crystal	space group	system	theory	remark	formation energy [eV]
Al3In5P3As5	Pm	point defect As_{P} (q = 0) (next to 3 Al and 1 In), 32-atom supercell, elemental reference states	HSE06	-	0.02
Ti4WGe3	C2/c	neutral Ge vacancy (next to 8 Ti and 2 W), 32-atom cell, from the pure elements	PBEsol	doubtful: it relaxed to a cell whose proportions differ from the given one's by over 8%	3.91
Ni9V2Ge	P4/mmm	point defect Vac_{V} (q = 0), 48-atom supercell, elemental reference states	PBEsol	-	1.10
Ga3RuY3Ge2	P31m	point defect Ge_{Ga} (q = 0), 27-atom supercell, elemental reference states	r²SCAN	-	0.26
Rb5Hg19	I4/m	neutral Rb vacancy (16-fold site), 24-atom cell, Rb-rich	PET-OMat-S (machine-learned potential)	-	1.09
Ti8CN4	R-3m	point defect Ar_{i} (q = 0), 26-atom supercell, elemental reference states	PBEsol	-	7.11
AlGa6N7	Cm	point defect N_{i} (q = 0), 28-atom supercell, elemental reference states	PBEsol	-	4.41
Ba2In4GeSn3	P-4m2	neutral In-on-Sn antisite (5-fold site), 30-atom cell, from the pure elements	PET-OMat-S (machine-learned potential)	-	0.01
NiSc7I12	R-3	point defect V_{Sc} (q = 0) (10-fold site), 40-atom supercell, elemental reference states	HSE06	doubtful: it includes the strain energy of another functional's geometry	2.13
IrTiP	Pnma	point defect O_{i} (q = 0), 24-atom supercell, elemental reference states	N12	doubtful: it includes the strain energy of another functional's geometry	-0.60
AuSb2F12	P-1	point defect H_{i} (q = 0), 30-atom supercell, elemental reference states	HSE06+D3(BJ)	doubtful: it includes the strain energy of another functional's geometry	-1.93
RaSr2S3	P-3m1	neutral Sr-on-Ra antisite, 24-atom cell, from the pure elements	PET-MAD-S 1.6+D3(BJ) (machine-learned potential)	-	-0.41
Cu6Pd6Y	C2/m	point defect Pd_{Cu} (q = 0) (site 2 of 2), 26-atom supercell, elemental reference states	r2SCAN+D3(BJ)	-	0.15
Al5In2As6Sb	Cm	point defect V_{Al} (q = 0) (site 2 of 5), 42-atom supercell, elemental reference states	PBEsol	doubtful	3.61
Al3Cu2NiHf2Sc	Amm2	point defect Al_{Ni} (q = 0), 36-atom supercell, elemental reference states	HSE06	doubtful: it includes the strain energy of another functional's geometry	1.49
GaZnPdSr	R3m	point defect Pd_{Ga} (q = 0), 32-atom supercell, elemental reference states	HSE06	doubtful: it includes the strain energy of another functional's geometry	-0.34